Within PBEsol, a slab model of the (10-10) surface of FeB2 (iron diboride) (thickness ~10 Å, Mn replacing the outermost Fe atoms) is found to have a total magnetic moment per atom of 0.09 μB per atom.
Within MS0, Ti2Pt2AlSb in I-42d is found to have an E_form of -1.04 eV per atom.
The (110) surface of tetragonal Sc2NiAg intermetallic in P4/mmm (9.0 Å slab) was studied in r2SCAN, where its computed E_gap equals 0.00 eV.
Within r2SCAN, tetragonal hafnium silver germanide (HfAgGe2) in P4/nmm is found to have an average volume per atom of 17.7 A^3/atom.
A Cd-on-Nb substitution (CdNb) in trigonal NbS (niobium(II) sulfide) in P-3m1 (1 out of 18) was studied in r2SCAN+SOC (remark: doubtful: it includes the strain energy of another functional's geometry), where its substitution energy equals 1.92 eV.
A Pb-on-Sc substitution (PbSc) (site 2 of 4) in monoclinic yttrium scandium indium nitride (YSc4InN6) in Pm (1 out of 16) was studied in r2SCAN, where its length of lattice vector a equals 5.663 Å, its b lattice parameter equals 3.270 Å, its c-axis length equals 7.992 Å, its average nearest-neighbor distance at the 6-coordinate dopant site equals 2.438 Å and its relative change in volume per atom equals 1.556 %.
Within r2SCAN, Ni substituting for Nb in B-Nb2O5 in C2/c (1 in 8) is found to have a total spin magnetic moment of the cell of 1 μB and a maximum atom-resolved spin moment of 0.796 μB.
An Al-on-Ta substitution (AlTa) in cubic perovskite potassium metatantalate (1 out of 8) was studied in HSE06, where its computed width of the largest electronic gap close to EF equals 2.865 eV and its computed ε(lowest unoccupied) − ε(highest occupied) equals 0.000 eV. Experimentally, undoped KTaO3 (cubic perovskite, Pm-3m) has a band gap of 3.65 eV (77 K, second of two analyses of same data, Faraday effect).
Within r2SCAN+SOC, tetragonal ZrTaIr6 intermetallic in P4/mmm is found to have a DOS within ~0.4 eV of EF of 0.522 states/eV per atom.
Ti substituting for Sc in delafossite ScCuO2 in R-3m (1 in 13) was studied in r2SCAN, where its length of lattice vector a equals 3.204 Å, its c-axis length equals 17.05 Å, its average nearest-neighbor distance at the 6-coordinate dopant site equals 2.066 Å and its relative change in volume per atom equals -0.647 %.
The (11-20) surface of rhombohedral ZnAlPS in R3m (13.4 Å slab) was studied in LDA, where its valence band maximum below the vacuum level equals 5.98 eV.
A Ga-on-Al substitution (GaAl) (next to 6 Al and 8 Ru) in orthorhombic Ru3AuAl4 intermetallic in Pmmm (1 out of 16) was studied in r2SCAN+SOC, where its DOS within ~0.4 eV of EF equals 0.247 states/eV per atom.
orthorhombic CoCuC8N12 in Cmmm was studied in HSEsol (remark: not the ground state; doubtful), where its maximum atom-resolved spin moment equals 0.919 μB and its median ħω of optical transitions equals 9.781 eV.
Within PBEsol, the (001) surface of cubic PtSbSe in P213 (6.3 Å slab) is found to have an average nearest-neighbor distance of 2.553 Å, a film thickness (nucleus to nucleus) of 4.772 Å and a minimum distance between any two atoms of 2.510 Å.
monoclinic Ge2Si in P2/m was studied in PBEsol, where its E_form equals 0.02 eV per atom.
Within r2SCAN+SOC, monoclinic Bi2In3SbTe9 in Cm (remark: doubtful: it includes the strain energy of another functional's geometry) is found to have an E_form of -0.26 eV per atom.